CaB6O10 (P2_1/c, no. 14) by r²SCAN => CBM effective mass 0.67 mₑ